DFT results

Q: What does HISS give for a substitutional Nb impurity at the Si site in beta-trisilicon tetranitride (total magnetic moment 0 μB for q = +1 and 1 μB for q = 0) (remark: such barriers missed their lab check, and real ones can be far lower)?
A: The hole capture barrier Eb (classical, CCD, initial charge state q = 0) is 1.53 eV and the hole capture barrier from Marcus theory (initial charge state 0) is 1.42 eV.

Q: What does r2SCAN+rVV10 give for the band of the antisymmetric C-H stretch of CH3 bonded to N (the 4th highest in wavenumber of 4 such; 4 modes per cell) at the reacting site after the step Hf(NEtMe)4 → Hf(NEtMe)3* + NEtMe* on bare α-quartz SiO2(0001), closed by siloxane bridges (computational cell 1.4 nm² in area) (remark: the product may have lower forms)?
A: The ⟨d⟩ of the stretching bonds is 1.100 Å and the Cartesian harmonic force constant k coupling the two atoms along their bond is 27.5 eV/Å².

Q: What does RPBE//rev-vdW-DF2 give for surface-bound SiCl2F2 on silicon-terminated Mo5Si3(110) (remark: the same calculation in rev-vdW-DF2 missed its lab check)?
A: The binding energy to the surface (negative if bound) is 0.18 eV and the E_form using HF, SiH4, HCl and H2 gases as references is -3.51 eV.

Q: What does r2SCAN with semicore states give for an In atom (bonded to 6 O at 2.10 to 2.49 Å) in In-Ga-Zn oxide (amorphous, 2:3:1 metal atomic ratio) (pristine, quenched model 1) (remark: such values missed their lab check, which had only other elements; a learned potential made the glass)?
A: The C_Q(¹¹⁵In) is -203 MHz.

Q: What does ωB97X-D3(BJ) give for gaseous MoCp(CO)3 (name: tricarbonyl(cyclopentadienyl)molybdenum)?
A: The zero-point energy correction is 3.002 eV.

Q: What does r2SCAN meta-GGA give for an O atom (bonded to 1 In, 1 Ga and 2 Zn; 3.40 Å from the defect) at an O vacancy holding one H (charge +1; as H on metal; the missing O was bonded to 1 In, 2 Ga and 1 Zn; nearest metals Zn at 1.9 Å, In at 2.0 Å, Ga at 2.4 Å, Ga at 2.9 Å and Ga at 3.2 Å) in amorphous In-Ga-Zn oxide (In:Ga:Zn = 1:2:1) (remark: not checked against measurements; a learned potential made the glass; includes a lasting rearrangement of the glass; without the cell's charged background, about 0.2 eV higher per unit of positive charge; with the core hole its sign may differ)?
A: The O 1s binding energy shift in the initial-state approximation, relative to the O mean in the pristine film is 0.00 eV and the initial-state ΔBE(O 1s) vs. the same atom without the defect is -0.01 eV.

Q: What does RPBE on rev-vdW-DF2 geometries give for one Ni atom on free-standing monolayer 1H-NbS2 with two S vacancies, one in each face and as close as they can be (remark: not checked against measurements)?
A: The cross-layer diffusion barrier starting at the landing site is 1.19 eV.

Task: estimate the r2SCAN meta-GGA result for molecular O2 trapped interstitially in an amorphous In/Ga/Zn oxide, In:Ga:Zn = 2:1:2 (at a site next to a void, relaxing in charge state 0 to triplet O2 with one O–In bond of 2.57 Å and the other O not bonded to any metal) (remark: a learned potential made the glass; not checked against measurements, and a related check on crystals missed; one site in one model).
Answer: effective Hubbard correlation energy U of the defect 0.51 eV

Q: What does ωB97M-V//r2SCAN+rVV10 give for the reaction C8H17S* + H* → OctSH at a full inhibitor layer of 1-octanethiol (bound by OctSH + OH* → C8H17S* + H2O; 4.5 per nm²) on a-Al2O3 slab with 7.2 surface OH per nm² (1.11 nm² of surface per supercell) (remark: r2SCAN+rVV10 missed its lab check on layers' densities and losses; one patch of a glass that a learned potential made; the saddle may be that of another motion; the slab has a lower form)?
A: The kinetic barrier is 1.15 eV.

Task: estimate the RPBE//rev-vdW-DF2 result for SiC(a) → C(a) + Si(a) over the Al/Ni-terminated NiAl(110) facet (remark: not checked against measurements).
Answer: reaction energy for separately adsorbed reactants and products 0.02 eV

Q: What does r2SCAN meta-GGA give for a free-standing (110) slab, 1.09 nm thick, of Ir (iridium) (Fm-3m, cubic) (8-layer slab at 300 K, current in the [001] direction) (remark: not checked against measurements; a lower magnetic state may have been missed; magnetic here, unlike the bulk, perhaps spuriously; functionals differ widely on its moments)?
A: The ballistic Landauer conductance per width is 17.6 G₀/nm, the G_ballistic/A is 1.25 ×10¹⁵ S/m², the bulk-normalized ballistic conductance per area is 0.617, the σ/σ_bulk (same constant τ) is 0.377 and the majority-spin fraction of the ballistic conductance is 53 %.

Task: estimate the ωB97M-V/SMD//B3LYP-D4 result for HF2⁻-induced splitting of the Ti–N bond in the oxidized titanium nitride surface model Ti(OH)3-NHTi(OH)3 under aqueous conditions (microsolvated by 3 extra waters, 1 mol/L etchant, metal binds the entering ligand first) (remark: this method missed its lab check; includes the metal's uptake of water; the metal may hold too few waters; forms with a further bridge, which can be much lower, were left out).
Answer: electronic complexation energy (reactant complex minus separated reactants) -73.2 kJ mol⁻¹, electronic energy of transition state 1 (titanium–fluorine bond formation) referenced to the infinitely separated reactants -63.5 kJ mol⁻¹, electronic energy of INT1 (scissile bond intact, new group other than water bound to the metal) relative to the isolated reactants -130.8 kJ mol⁻¹, ΔE‡_elec (separated reactants → TS2, Ti–F bond formation) -115.4 kJ mol⁻¹, electronic energy of the second intermediate (bond intact, new non-water ligand on the metal) relative to separated reactants -170.2 kJ mol⁻¹ and electronic energy of the third transition state (Ti–N bond breaking) with respect to the separated reactants -120.4 kJ mol⁻¹